First-principles data

r2SCAN + T-matrix run on hexagonal InN, H_N defect, charge state +2 (remark: not checked against measurements; the defect's scattering is probably a little low; a weak resonance can come from the cell's size; rough, as an atom is too loosely held to be harmonic) finished: resonant frequency of phonon–defect scattering = 1.4 THz
r2SCAN + T-matrix run on diamond cubic Si (Fd3̄m, #227), I_Si defect, charge state +1 (remark: not checked against measurements; rough, as its electronic state depends on the k-points) finished: resonant frequency of phonon–defect scattering = 2.1 THz
r2SCAN + T-matrix run on α-Al2O3 (R-3c), Sb on Al's site, neutral (remark: not checked against measurements) finished: resonant frequency of phonon–defect scattering = 3.9 THz
HSE06 (partly with r2SCAN force constants) + T-matrix run on 4H-SiC, Bᵢ defect, 4H, q = +1 (remark: not checked against measurements; the defect's scattering is probably a little low; a weak resonance can come from the cell's size; from a small supercell, whose images affect the defect strongly) finished: resonant frequency of phonon–defect scattering = 6.7 THz
r2SCAN + T-matrix run on cubic BN (F4̄3m, #216), P_B defect, charge-neutral (remark: not checked against measurements) finished: resonant frequency of phonon–defect scattering = 9.1 THz
HSE06 (partly with r2SCAN force constants) + T-matrix run on wurtzite AlN (P6₃mc, #186), As_N defect, charge-neutral (remark: not checked against measurements) finished: resonant frequency of phonon–defect scattering = 4.0 THz
r2SCAN + T-matrix run on periclase (MgO), As_Mg defect, charge state +1 (remark: not checked against measurements; the defect's scattering is probably a little low; a weak resonance can come from the cell's size) finished: resonant frequency of phonon–defect scattering = 4.3 THz
HSE06 (partly with r2SCAN force constants) + T-matrix run on β-Ga₂O₃, As_O defect, +1 charged defect at the triply coordinated O position with two Ga neighbors on tetrahedral sites (remark: not checked against measurements; the defect's scattering is probably a little low; a weak resonance can come from the cell's size) finished: resonant frequency of phonon–defect scattering = 2.0 THz
PBEsol (partly with r2SCAN force constants) + T-matrix run on rhombohedral GaInZnO₄ (R3m, #160), P_O defect, ordered structural model, O site with 3 Ga and 1 Zn nearest neighbors, q = -1 (remark: not checked against measurements; the defect's scattering is probably a little low; a weak resonance can come from the cell's size; the real, disordered material conducts heat much less well) finished: resonant frequency of phonon–defect scattering = 1.8 THz
HSE06 (partly with r2SCAN force constants) + T-matrix run on C (Fd-3m), interstitial Mn, charge +1 (remark: not checked against measurements; from a small supercell, whose images affect the defect strongly) finished: resonant frequency of phonon–defect scattering = 6.1 THz
PBEsol (partly with r2SCAN force constants) + T-matrix run on zinc-blende GaAs (F4̄3m, #216), Nᵢ defect, charge state -1 (remark: not checked against measurements; the defect's scattering is probably a little low; a weak resonance can come from the cell's size; from a small supercell, whose images affect the defect strongly; rough, as it relaxed to another structure than r2SCAN's; that move may be an artifact of one k-point; rough, as its distortion may be an artifact of one k-point) finished: resonant frequency of phonon–defect scattering = 1.4 THz
PBEsol (partly with r2SCAN force constants) + T-matrix run on zinc-blende InAs (F4̄3m, #216), Sb_As defect, charge-neutral (remark: not checked against measurements; the host's gap nearly or wholly closes in this functional) finished: resonant frequency of phonon–defect scattering = 1.2 THz
HSE06 (partly with r2SCAN force constants) + T-matrix run on zinc-blende BP, As_B defect, charge state +2 (remark: not checked against measurements; from a small supercell, whose images affect the defect strongly) finished: resonant frequency of phonon–defect scattering = 5.0 THz
PBEsol (partly with r2SCAN force constants) + T-matrix run on zinc-blende InP (F-43m), Mg on In's site, charge -1 (remark: not checked against measurements; the defect's scattering is probably a little low; a weak resonance can come from the cell's size; the change in the bonds probably reaches beyond the atoms calculated) finished: resonant frequency of phonon–defect scattering = 2.8 THz
HSE06 (partly with r2SCAN force constants) + T-matrix run on zinc-blende Ge₀.₅Si₀.₅, Au_Si defect, ordered model, q = -1 (remark: not checked against measurements; rough, as its electronic state depends on the k-points; the real, disordered material conducts heat much less well; the force constants are rough) finished: resonant frequency of phonon–defect scattering = 1.4 THz
PBEsol (partly with r2SCAN force constants) + T-matrix run on diamond-cubic Ge (Fd3̄m, #227), Hf_Ge defect, neutral charge state, relaxed off-site Hf, interstitial-vacancy-like configuration (remark: not checked against measurements; rough, as its electronic state depends on the k-points; the host's gap nearly or wholly closes in this functional; rough, as an atom is too loosely held to be harmonic; sensitive to a small gap between the defect's levels) finished: resonant frequency of phonon–defect scattering = 0.63 THz